Computed values

| Formula | Symmetry | Theory | Interband ε2 (0.5 eV) | Interband ε2 (0.75 eV) | Interband ε2 (1 eV) | Interband ε2 (1.25 eV) | Interband ε2 (1.5 eV) | Interband ε2 (2 eV) |
|---|---|---|---|---|---|---|---|---|
| SrNi2Sn2 | Fddd | r2SCAN | 73 | 38 | 31 | 23 | 17 | 9.4 |